Calculations on a neutral C-on-N antisite (C_N) in tetragonal Al4CN2O (I-42m, no. 121) (supercell size: 40 atoms) with r²SCAN yield an average outward breathing displacement of the defect's nearest neighbours of 0.049 Å and a maximum atomic displacement in the host lattice of 0.069 Å.

Calculations on the (11-20) trigonal ScCo2ZnGe2 surface (P-3m1, no. 164) (7.9-Å-thick slab) with GGA-PBEsol yield a calculated E_gap of 0.00 eV.

Calculations on monoclinic NbSnTe3Se (Pm, no. 6) with LAK yield a density of states within about 0.4 eV of the Fermi energy of 0.365 states/eV per atom.

With EAM (force field), we obtain for TiCu8 (I4/mmm) a c44 of 54.43 GPa, a Poisson's ratio (Hill) of 0.352, a longitudinal acoustic velocity (polycrystalline average) of 3.842 km/s, a speed of sound (shear waves, polycrystal) of 1.837 km/s and an elastic Debye temperature θD of 265.5 K.

With r2SCAN+rVV10, we obtain for monoclinic Ca4MnHgO6 (C2/m, no. 12) a magnetic moment per atom of 0.42 Bohr magnetons per atom.

With PBEsol+DMFT, we obtain for tetragonal VNi8 (I4/mmm, no. 139) a calculated E_gap of 0.00 eV.

Calculations on the (111) L12 PtNi3 surface (Pm-3m, no. 221) (4.2-Å-thick slab) with HSEsol yield a calculated E_gap of 0.00 eV.

With r2SCAN+SOC, we obtain for a neutral As vacancy (V_As) (site 1 of 3) in tetragonal Ca2Pt3CuAs4 (P-4m2, no. 115) (supercell size: 30 atoms) a density of states within about 0.4 eV of the Fermi energy of 0.393 states/eV per atom.